| Compound | Theory | d_N–H of the adsorbed species [Å] |
|---|---|---|
| Ti(NH)Br on the N/Ti-terminated (100) surface of TiN | rev-vdW-DF2 | 1.02 |